- O vacancy with added N near the interface of orthorhombic Hf$_{0.5}$Zr$_{0.5}$O$_2$(100) on amorphous SiO$_2$, 0.7 Å deep in the o-phase Hf$_{0.5}$Zr$_{0.5}$O$_2$, relative to interface 1: HSE (remark: one site in one model; shallow levels aren't counted; the defect moves or rebonds away from this site; includes a wider rearrangement of the stack; a more oxidized form may be more stable; its depth differs with its charge) lowest-energy charge state with the Fermi level at the valence-band maximum of orthorhombic Hf$_{0.5}$Zr$_{0.5}$O$_2$ 5 e